Simulation summary

Calculations on InPd3 (No. 59) with r2SCAN meta-GGA yield a density of 11.27 g/cc, an average nearest-neighbor distance of 2.783 Å, a cell parameter a of 4.614 Å, a cell parameter along the b axis of 5.811 Å, a c of 4.772 Å and an average nearest-neighbor distance at the 12-coordinate In site of 2.833 Å.
Calculations on ZrSnSe4 (No. 82) with r2SCAN meta-GGA yield a density of 4.414 g/cc, an average nearest-neighbor distance of 2.547 Å, a cell parameter a of 6.028 Å, a c of 10.89 Å and an average nearest-neighbor distance at the 4-coordinate Zr site of 2.550 Å.
With HSE06 hybrid DFT, we obtain for B4AsP3 (No. 8) a density of 3.635 g/cc, an average nearest-neighbor distance of 1.966 Å, a cell parameter a of 12.06 Å, a cell parameter along the b axis of 3.226 Å, a c of 5.589 Å and an interaxial angle β in the conventional cell of 117.6 degrees.
With DFT (PBEsol), we obtain for InY (No. 166) a density of 6.647 g/cc, an average nearest-neighbor distance of 3.208 Å and a mean In–neighbor distance (8 nearest neighbors) of 3.209 Å.
With r2SCAN meta-GGA, we obtain for GeSnO4 (No. 9) a density of 3.775 g/cc, an average nearest-neighbor distance of 1.774 Å, a cell parameter a of 5.371 Å, a cell parameter along the b axis of 9.400 Å, a c of 8.902 Å and an interaxial angle β in the conventional cell of 91.68 degrees.
With r2SCAN meta-GGA, we obtain for LaCoC2 (Amm2) a density of 6.771 g/cc, an average nearest-neighbor distance of 1.875 Å, a cell parameter a of 3.925 Å, a cell parameter along the b axis of 4.533 Å, a c of 6.116 Å and an average nearest-neighbor distance at the 14-coordinate La site of 2.914 Å.
Calculations on YLiS2 (No. 141) with r2SCAN meta-GGA yield a density of 3.222 g/cc, an average nearest-neighbor distance of 2.716 Å, a cell parameter a of 5.430 Å, a c of 11.18 Å and a mean Y–neighbor distance (6 nearest neighbors) of 2.719 Å.
With DFT (PBEsol), we obtain for Cu6RhAg3 (No. 6) a density of 10.07 g/cc, an average nearest-neighbor distance of 2.551 Å, a cell parameter a of 4.680 Å, a cell parameter along the b axis of 2.672 Å, a c of 10.76 Å and an interaxial angle β in the conventional cell of 98.31 degrees.
Calculations on Al4P3Sb (Pmm2) with HSE06 hybrid DFT yield a density of 2.985 g/cc, an average nearest-neighbor distance of 2.409 Å, a cell parameter a of 3.989 Å, a cell parameter along the b axis of 7.996 Å, a c of 5.628 Å and a mean Al–neighbor distance (4 nearest neighbors) of 2.447 Å.
Calculations on TiAuAgCs2S4 (No. 21) with r2SCAN meta-GGA yield a density of 4.941 g/cc, an average nearest-neighbor distance of 2.623 Å, a cell parameter a of 5.942 Å, a cell parameter along the b axis of 13.90 Å, a c of 6.075 Å and a mean Ag–neighbor distance (4 nearest neighbors) of 2.565 Å.
With r2SCAN meta-GGA, we obtain for Ru2CaSb2 (No. 139) a density of 7.430 g/cc, an average nearest-neighbor distance of 2.742 Å, a cell parameter a of 4.423 Å, a c of 11.10 Å and an average nearest-neighbor distance at the 16-coordinate Ca site of 3.504 Å.
Calculations on Cd5SrSe6 (No. 12) with r2SCAN meta-GGA yield a density of 6.411 g/cc, an average nearest-neighbor distance of 2.791 Å, a cell parameter a of 7.083 Å, a cell parameter along the b axis of 12.29 Å, a c of 7.079 Å and an interaxial angle β in the conventional cell of 109.2 degrees.